First-principles data

compound  space group  system  functional  remark  result
Ag1 As1 Sc2 Se2  I$\bar{4}$m2  +1% strain applied along the [100] axis  optB86b-vdW  -  volume per atom 28 A^3/atom
Ag2 Ga2 La1  I4/mmm  -  SevenNet-l3i5 (machine-learned potential)  doubtful: it relaxed to a cell whose proportions differ from the given one's by over 8%; without LO-TO splitting  highest-frequency Γ mode without LO–TO splitting 198 1/cm
YSc2In3N6  P-3m1  -  DFT-r2SCAN  -  volume per atom 13 A^3/atom
Cu1 F2 Na1  R$\bar{3}$m  -  mBEEF  -  calculated energy band gap 2.3 eV